DFT results

| formula | space group | system | method | remark | result |
|---|---|---|---|---|---|
| reaction Ru(Me-amd)2(CO)2* → Ru(Me-amd)2(CO)* + CO* on Ru(10-15) precovered with 11.8 H per nm² | - | 1.69 nm² cell, Me-amd: N,N'-dimethylacetamidinate | harmonic transition-state theory on rev-vdW-DF2 | this method missed its lab check on clean surfaces' barriers; an adsorbed state may be short-lived; DFT didn't follow the whole path; may be too fast, as any rise to the separated fragments isn't counted | log10 of the rate constant of the forward reaction in s⁻¹ at 200 °C 8.3; log10 of the rate constant of the forward reaction in s⁻¹ at 300 °C 9.1; log10 of the rate constant of the forward reaction in s⁻¹ at 400 °C 9.7 |
| gold | Fm-3m | Al_Au | optB86b-vdW on r²SCAN geometries | not checked against measurements | E_sol(Al) vs. bulk Al -0.91 eV |
| amorphous In-Ga-Zn oxide (In:Ga:Zn = 2:1:2) | - | H atom (of a hydroxyl; nearest O at 0.999 and 1.57 Å; its O has In at 2.06 Å (which has 6 O), In at 2.12 Å (6 O)) at interstitial H (charge -1; as a hydroxyl; nearest metals Zn at 2.6 Å, In at 2.6 Å, In at 2.9 Å, In at 2.9 Å and In at 3.0 Å) | r2SCAN | such values missed their lab check, which had only other elements; a learned potential made the glass; it may ionize in a larger cell; metals trap two of the electrons, and in HSE06 such forms are almost never as stable as charge +1 | C_Q(²H) 0.194 MHz; EFG asymmetry parameter η 0.07 |
| monoclinic zirconia | - | Ti_Zr–F_i complex, charge -2, spin 1/2, about C1 symmetry, nucleus: O with 2 Zr at 2.04 to 2.07 Å, 1 Ti at 2.13 Å and 1 F at 2.30 Å, 2.13 Å from the atom with the most spin | r²SCAN on HSE06 geometries | in a test radical the isotropic part was over 25% off the all-electron value | a_iso(¹⁷O) -0.47 MHz; uniaxial hyperfine constant b of the oxygen-17 nucleus (A∥ = a + 2b) -1.86 MHz |
| gaseous Co(iPr-amd)2⁺ | - | triplet, cation of: bis(N,N'-diisopropylacetamidinato)cobalt | PBE0-D3(BJ)//ωB97X-D3(BJ) | - | ΔEel(triplet → quintet) 0.15 eV |
| monoclinic HfO2 | P21/c | Ta on Hf's site next to interstitial H, charge -1, spin 1/2, about C1 symmetry, nucleus: Hf with 7 O at 2.07 to 2.25 Å, 3.49 Å from the atom with the most spin | PBEsol on HSE06 geometries | hardly checked against measurements for such a metal; the isotropic part lacks core polarization | ¹⁷⁷Hf isotropic hyperfine parameter a_iso 11.4 MHz; axial part (A∥ − A_iso)/2 of the ¹⁷⁷Hf hyperfine tensor 0.47 MHz |
| In-Ga-Zn oxide (amorphous, 1:2:1 metal atomic ratio) | - | In atom (bonded to 6 O; 3.78 Å from the defect) at interstitial H (charge -1; as H on metal; nearest metals Zn at 1.7 Å, Ga at 1.9 Å, Zn at 2.4 Å, Ga at 2.5 Å and In at 3.4 Å) | HSE06 on r²SCAN geometries | such values missed their lab check, which had only other elements; a learned potential made the glass; usually not the lowest form at this charge; the sign means little, as η is near 1 | quadrupole coupling constant C_Q of ¹¹⁵In 203 MHz |
| 6-cation-layer free-standing (10-10) slab of hexagonal wurtzite ZnO (P63mc) | - | bare 2×1 supercell of 34 Å² with 1 Mg substituting for Zn, dopants in cation layer 2 from the surface | one-shot HSE06 on r²SCAN+rVV10 orbitals and geometries | not checked against measurements; the k-mesh can miss a band edge | ionization energy of the surface near the dopants 7.00 eV; E_vac − E_VBM at the far surface 7.00 eV; electron affinity of the surface near the dopants 4.49 eV; electron affinity (E_vac − EC), far face 4.49 eV; calculated E_gap (counting any surface states) 2.51 eV |
| amorphous In-Ga-Zn oxide (In:Ga:Zn = 4:1:1) | - | O atom (neighbours Ga at 1.91 Å (which has 3 O), Zn at 2.06 Å (4 O), In at 2.11 Å (5 O), In at 2.34 Å (6 O); 3.21 Å from the defect) at interstitial H (charge -1; as H on metal; nearest metals Ga at 1.6 Å, Zn at 1.8 Å, In at 2.5 Å, Zn at 2.7 Å and Ga at 3.1 Å) | LAK on r²SCAN geometries | such values missed their lab check; a learned potential made the glass; usually not the lowest form at this charge; includes a lasting rearrangement of the glass | NQCC C_Q for ¹⁷O 2.34 MHz; EFG asymmetry parameter η 0.85 |
| clean Rh(111) | - | ordered monolayer of the carboxylic acid C9H18O2 (R-COOH → RCOO* + ½ H2, R = octyl), molecular coverage 4.6 nm⁻², 2 per periodic cell | BEEF-vdW on rev-vdW-DF2 geometries | this kind of calculation missed its lab check; such changes were mostly too negative | overlayer-induced change in work function ΔW -1.44 eV |
| In-Ga-Zn oxide (amorphous, 4:2:3 metal atomic ratio) | - | In atom (bonded to 4 O; to 5 O without the defect; 2.67 Å from the defect) at an O vacancy holding one H (charge -1; as H on metal; the missing O was bonded to 3 In and 1 Zn; nearest metals In at 2.0 Å, In at 2.0 Å, Zn at 2.3 Å, In at 2.7 Å and Zn at 3.2 Å) | r2SCAN | not checked against measurements; a learned potential made the glass; it may ionize in a larger cell; metals trap two of the electrons, and in HSE06 such forms are almost never as stable as charge +1; without the cell's charged background, about 0.2 eV higher per unit of positive charge; with the core hole its sign may differ | In 1s XPS binding energy shift (initial-state approximation) referenced to the mean of all In sites in the defect-free film 0.29 eV; initial-state contribution to the In 1s binding energy shift, referenced to the same atom with no defect present 0.09 eV |
| amorphous In-Ga-O with In:Ga = 3:1 | - | Ga atom (bonded to 4 O; 3.56 Å from the defect) at interstitial H (charge -1; as H on metal; nearest metals Ga at 1.6 Å, In at 2.4 Å, In at 3.1 Å, In at 3.3 Å and Ga at 3.6 Å) | LAK on r²SCAN geometries | such values missed their lab check; a learned potential made the glass; usually not the lowest form at this charge; includes a lasting rearrangement of the glass | nuclear quadrupole coupling constant C_Q of ⁷¹Ga -15.0 MHz |
| Mo3Si | Pm-3n | Cl trapped at a vacancy of Mo, Cl next to 6 Mo and 3 Si, including the vacancy's formation, Cl taken from HCl with release of H2, removed Mo referred to the pure element | r2SCAN | not checked against measurements | solution energy E_sol excluding zero-point energy 5.02 eV; E_sol (with ZPE) 5.02 eV |
| a-Al2O3 with OH (reconstructed), OH → Cl at 5.4 nm⁻² | - | recoil ejection of AlCl from the surface, kick along the outward normal to the group fragment of 1 Al and 1 Cl as a whole with ligands that it shared with its neighbours, which has 3 Al-O and 1 Cl-Al bonds to the surface and whose Al lies 3.80 Å below the highest atom, 1.11 nm² cell at 0 K, one trajectory after a recoil of 28.84 eV | r²SCAN molecular dynamics | a learned potential made the glass | kinetic energy of the fragment of 1 Al and 1 Cl along the normal (at 47.98 fs) 11.07 eV; kinetic energy of the fragment of 1 Al and 1 Cl along the normal (at 56.17 fs) 10.24 eV; kinetic energy of the fragment of 1 Al and 1 Cl along the normal (at 64.92 fs) 9.56 eV; kinetic energy of the fragment of 1 Al and 1 Cl along the normal (at 73.92 fs) 9.10 eV; kinetic energy of the fragment of 1 Al and 1 Cl along the normal (at 84.36 fs) 8.78 eV; kinetic energy of the fragment of 1 Al and 1 Cl along the normal (at 94.08 fs) 8.59 eV |
| Si0.5Ge0.5(100)(2×1) surface with one hydrogen atom bonded to each end of every dimer | - | O atom (in C4H9O; bonded to C, and to Si of the surface) of reacted tBuOH (split into C4H9O (on Si) and H (on Ge)), coverage 0.82 × 10¹⁴ cm⁻² | r²SCAN ΔSCF on r²SCAN+rVV10 geometries | not checked against measurements; one random arrangement of the alloy; other products may be lower | core-level O 1s binding-energy shift (relative to O bonded to H and C in gaseous tBuOH) -2.15 eV; initial-state part of the O 1s shift (relative to O bonded to H and C in gaseous tBuOH) 0.49 eV; final-state (screening) part of the O 1s shift (relative to O bonded to H and C in gaseous tBuOH) -2.64 eV |
| Al(N(CH3)2)(dmap) adsorbed on Al-terminated Ni2Al3(10-11) | - | dmap: 1-dimethylamino-2-propoxide | rev-vdW-DF2 | - | maximum Al-N bond length within the adsorbate 2.10 Å; maximum C-N bond length within the adsorbate 1.49 Å |